DFT results

* bare TiN(100), C atom (in C4H10N; bonded to 2 H, N and C; one of 2 alike) of the adsorbed product of the step Ta(NtBu)(NEt2)3 → Ta(NtBu)(NEt2)2* + NEt2*, coverage 0.86 per nm²: RPBE ΔSCF on r2SCAN+rVV10 geometries (remark: not checked against measurements; the product may have lower forms; the hole is probably overscreened in this small cell) core-level C 1s binding-energy shift (relative to C bonded to 2 H, N and C in gaseous Ta(NtBu)(NEt2)3, a mean over 6 such atoms, after adding the adsorbate-free surface's work function) -1.82 eV